orthorhombic AuPd [Pmmn, #59] by PBEsol -> calculated bandgap 0.00 eV
PbB2SiO6 [R-3], on the lattice of PbB2GeO6 by HSE06 -> calculated bandgap 5.59 eV